Task: estimate the TM result for Rb2PdH2 (space group I4/mmm, tetragonal).
Answer: directionally averaged hole effective mass (harmonic mean) 1.757 m_e

Task: estimate the r2SCAN result for CaPdO3 (space group P6322, hexagonal) (remark: doubtful).
Answer: directionally averaged hole effective mass (harmonic mean) 3.056 m_e